Calculated properties

Compound, Symmetry, Case, Theory, Remark, Result
amorphous InGaZnO4 with a low mass density of 5.53 g cm⁻³, -, "O atom (neighbours Ga at 1.87 Å (which has 4 O), Zn at 2.02 Å (4 O), Zn at 2.05 Å (4 O), Ga at 2.13 Å (4 O); 2.53 Å from the defect) at an O vacancy holding two H (charge 0; as two H on metals; the missing O was bonded to 2 In, 1 Ga and 1 Zn; nearest metals Ga at 1.7 Å, Zn at 2.1 Å, In at 2.5 Å, In at 2.8 Å and Ga at 2.9 Å)", r²SCAN, not checked against measurements; a learned potential made the glass; with the core hole its sign may differ, initial-state O 1s core-level binding energy shift relative to the O average in the defect-free film 0.19 eV; initial-state ΔBE(O 1s) vs. the same atom without the defect -0.44 eV
"initially bare Ru(0001), after adsorbing 5.3 Cl per nm²", -, 0.76 nm² cell, RPBE//r2SCAN+rVV10, r2SCAN+rVV10 missed its lab check on level shifts, work function (WF) 4.71 eV; ΔΦ relative to the unmodified surface -0.08 eV
"amorphous mixed oxide of indium, gallium and zinc in the atomic proportions 3:1:1", -, "O atom (neighbours In at 2.04 Å (which has 5 O), In at 2.08 Å (5 O), In at 2.11 Å (5 O); 2.85 Å from the defect) at an O vacancy holding one H (charge -1; as H on metal; the missing O was bonded to 2 In and 1 Zn; nearest metals In at 1.6 Å, In at 2.1 Å, In at 2.2 Å, Zn at 2.6 Å and Zn at 3.1 Å)", LAK ΔSCF on r2SCAN geometries, "not checked against measurements; a learned potential made the glass; it may ionize in a larger cell; metals trap two of the electrons, and in HSE06 such forms are almost never as stable as charge +1; without the cell's charged background, about 0.2 eV higher per unit of positive charge", O 1s core-level shift (CLS) from the mean O binding energy in the pristine film -0.24 eV
H-terminated Si(100)-(2×1) (one H per dimer atom), -, "Sn atom (in C6H18N3Sn; bonded to 3 N, and to Si of the surface) of reacted Sn(NMe2)4 (split into C6H18N3Sn (on Si) and C2H6N (on Si)), areal coverage of 0.85 per square nanometer", PBEsol ΔSCF on r2SCAN+rVV10 geometries, "its lab check passed, but had no case like this; its calibration, in a metal, may not carry over; other products may be lower", BE(Sn 3d5/2) relative to E_vac of the surface prior to adsorption (single-line experimental calibration) 490.24 eV
two-atom system of uncharged Na and Ba in free space, -, "lowest-energy state found, separate α and β spatial orbitals", scalar-relativistic CCSD(T), unlike r2SCAN's, net number of unpaired spins at a separation of 0.9 Å 1
isolated ZrO2(111) slab of 5 cation planes built from the cubic P-43m phase, -, clean slab with symmetry constraints, r2SCAN+rVV10, not checked against measurements; keeps its phase only while its symmetry is held; the k-mesh can miss a band edge, ionization energy (IE) on the side with the higher vacuum energy 7.04 eV; lower of the two faces' vacuum levels minus the valence band edge energy 6.97 eV; χ (face with higher E_vac) 2.92 eV; depth of the conduction band minimum below the lower of the two surface vacuum levels 2.85 eV; calculated VBM–CBM gap (counting any surface states) 4.1 eV
wurtzite ZnO, P63mc, "vacancy of O next to a vacancy of O, net spin 1 μB at charge +1 and 0 μB at charge 0", HISS, one charge is never the lowest (negative U); the pair isn't bound at some charges, offset ΔQ of the potential energy curve minima for charge states +1 and 0 5.37 amu^½ Å; largest atomic displacement between the +1 and 0 charge states 0.32 Å
elementary step RhCl(CO)2* → Rh(CO)2* + Cl* on NH-covered Rh(111) with 6.0 preadsorbed NH per nm², -, 1.01 nm² surface supercell, optB88-vdW//rev-vdW-DF2, "the same calculation in rev-vdW-DF2 missed its lab check on clean surfaces' barriers; the layer rearranges into a higher form than its reference, and a lower one may exist; the barrier may be too high, as the path starts above the reactants' lowest state; the saddle has no imaginary mode on a rigid slab", transition-state energy relative to the adsorbed reactant 0.63 eV